HSE06 hybrid DFT predicts that CaTi2O5 in Pmmn has a calculated least direct gap of 4.83 eV.
Experimentally, Cr2O3 (R-3c) has a bulk modulus of 232.5 GPa. r2SCAN+U predicts that alpha-chromia has a bulk modulus of 233 GPa.
HSE06 hybrid DFT gives Bi$_2$MoO$_6$ in Aea2 a net moment of 0.00 μB/atom.
the study of doping limits (r2SCAN, against HSE06's band edges) predicts that BaSc$_2$(SeO$_3$)$_4$ in P$\bar{1}$ has a n-type doping limit below the conduction-band bottom of 2.35 eV.
HSE06 hybrid DFT gives SrMg$_2$Ga$_2$N$_4$ in Cm a complexity factor of the holes in HSE06 of 2.0, a hole mass in HSE06, in the lightest direction of 1.90 mₑ, a hole mass in HSE06, in the heaviest direction of 2.75 mₑ, a least vertical distance from the holes' band to the next, near its edge, in HSE06 of 0.01 eV, an assured complexity factor of the holes in HSE06 of 1.9 and an assured density-of-states mass of the holes in HSE06 of 3.09 mₑ.
As measured, SrCu2GeS4 (trigonal) has a band gap of 2.8 eV. HSE06 hybrid DFT predicts that SrCu2GeS4 in P3221 has a calculated least direct gap of 2.43 eV and a calculated band gap with spin-orbit coupling of 2.36 eV.
r2SCAN+U gives Li$_3$V$_5$O$_{10}$ in P1 (remark: the magnetic order is undecided) a largest atomic moment of 1.46 μB, a magnetisation of 0.00 T and a lead of parallel spins over the best other order of 0.0 meV per magnetic atom.
RPBE gives the La$_3$Nb$_2$N$_6$ (103) surface in I4/mmm an adsorption energy of CO by RPBE of -1.42 eV.
r2SCAN meta-GGA predicts that Hf$_4$MoIr$_3$ in I4/mmm has an elongation of the equilibrium shape of 1, a flatness of the equilibrium shape of 1.07, a mean surface energy of the equilibrium shape of 2.27 J/m², a formation energy of a 5 nm particle of -0.560 eV per atom and a sphericity of the equilibrium shape of 0.95.
r2SCAN+rVV10 gives Sc$_2$TaRu$_5$Si$_2$ in P4/mbm a calculated band gap of 0.00 eV.
r2SCAN+rVV10 predicts that the Mg$_3$Hg$_2$Se$_5$ (001) surface in I$\bar{4}$m2 has a semilocal electron affinity of 4.71 eV and a semilocal ionisation energy of 5.68 eV.
r2SCAN+rVV10 gives Ca2CuGa in Pmc21 a mean surface energy of the equilibrium shape of 0.885 J/m², a share of the equilibrium shape on its main form of face of 25 %, a flatness of the equilibrium shape of 1.03, an elongation of the equilibrium shape of 1.11, a sphericity of the equilibrium shape of 0.95 and a formation energy of a 5 nm particle of -0.123 eV per atom.
G0W0 from r2SCAN (with r2SCAN's spin-orbit coupling added) predicts that Zn$_3$WN$_4$ in Pmn2$_1$ has a calculated least direct gap by G0W0 with spin-orbit coupling of 4.03 eV and a calculated excess of the least direct gap over the band gap by G0W0 with spin-orbit coupling of 0.24 eV.
r2SCAN+rVV10 gives Pd$_3$Te$_8$ in R$\bar{3}$ a density of 8.04 g/cm³, an energy above competing phases of 33 meV/atom, a cohesive energy of 3.29 eV/atom and a states at Fermi level of 0.47 per eV per atom.
RPBE predicts that the Ni$_5$Cu$_4$ (301) surface in I4/mmm (slab: large) has an adsorption energy of CO by RPBE of -1.72 eV.
r2SCAN meta-GGA gives Cu$_{24}$Al$_7$Pb in Imm2 a density of 8.02 g/cm³, an energy above competing phases of 45 meV/atom, a cohesive energy of 3.93 eV/atom and a states at Fermi level of 0.30 per eV per atom.
the study of a defect in HSE06 (with r2SCAN's lattice and size correction) gives a hydrogen interstitial in cubic ceria a defect's deepest level by HSE06, from the nearer band edge of 0.62 eV, an interstitial hydrogen's donor level below the conduction-band bottom, by HSE06 of 0.62 eV and a formation energy of interstitial H⁺ at the valence-band top, from H2 gas, by HSE06 of -1.50 eV.
HSE06 hybrid DFT predicts that post-titanite CaGe$_2$O$_5$ has a calculated band gap of 4.88 eV.
r2SCAN meta-GGA gives Cs$_2$Sn$_2$O$_3$ in I2$_1$3 a static permittivity that screens a point charge of 8.4.
r2SCAN meta-GGA predicts that the ScTi$_9$N$_9$ ($\bar{1}$21) surface in P$\bar{1}$ has a surface energy of 1.56 J/m2.
r2SCAN+rVV10 gives Lu$_2$CTe in P6$_3$/mmc an energy of formation of -1.09 eV/atom.
r2SCAN meta-GGA predicts that Mn$_6$Co$_5$Ge in Cmmm has a density of 7.96 g/cm³, an energy above competing phases of 43 meV/atom, a cohesive energy of 4.10 eV/atom and a states at Fermi level of 0.56 per eV per atom.
HSE06, as a correction to r2SCAN+rVV10 gives the Sr$_2$Sn (001) surface in Pnma (remark: about 0.3 eV more on a face of like energy) an ionisation energy by HSE06 at the most stable face of 2.51 eV and an electron affinity by HSE06 of 1.98 eV.
r2SCAN meta-GGA gives the (001) surface of CaTi2SnO6 in Pmn21 a surface energy of 0.88 J/m2.